First-principles data

1. Ta2V3 in #69: GAM volume 15.6 Å³ per atom